First-principles data

At the r2SCAN level, SrCu3Ge (space group P4/nmm) shows a mean Bader basin volume (Sr) of 18.1 Å³, a mean Bader basin volume (Cu) of 17.1 Å³ and a mean Bader basin volume (Ge) of 20.9 Å³.
At the r²SCAN+rVV10 level, C11H21O2P (space group P-1) shows a mean Bader basin volume (C) of 9.0 Å³, a mean Bader basin volume (H) of 6.7 Å³, a mean Bader basin volume (P) of 6.4 Å³ and a mean Bader basin volume (O) of 17.6 Å³.